DFT results

At the DFT (r2SCAN) level, langbeinite-type K2Mg2Be3F12 (remark: has imaginary modes; without LO-TO splitting) shows a highest optical phonon frequency at Γ of 928 cm⁻¹.